DFT results

formula & space group & system & functional & ionization potential [eV] \\
\hline
cubic IrPTe (001) & P213 & t_film = 12.0 Å & GGA-PBEsol & 4.95 \\
RbCuO2 & C2/c & (100) surface, 6.4 Å film & HSE06 & 4.01 \\
orthorhombic Ga2InSb3 (110) & Cmc21 & t_film = 8.6 Å & HISS & 5.25 \\
Lu2MoO6 & I-42m & (101) surface, 7.7 Å film & HISS & 8.18 \\
monoclinic Al4GaP4As (010) & Cm & t_film = 7.8 Å & r2SCAN+D4 & 5.87 \\
orthorhombic Te2SeO7 & Pmn21 & nanosheet, 1L & PBEsol+D3 & 7.83 \\
orthorhombic-I HfO2 & Pbca & (010) surface, 15.0 Å film & HSE06 & 8.13 \\
monoclinic Al3In2P3As2 (010) & Cm & t_film = 8.1 Å & HSE06 & 5.86 \\
HgInPSe & R3m & (11-20) surface, 8.4 Å film & WC & 5.30 \\
CsLiZrF6 & P312 & (11-20) surface, 8.2 Å film & HSE06 & 8.46 \\
lead sesquioxide (Pb2O3) & - & slab model of the (001) surface, t ≈ 9 Å, outermost Pb atoms replaced with Ge & HSE06 & 5.79 \\
monoclinic W2SeTe3 & P2/m & nanosheet, 2L & HSE06 & 4.82 \\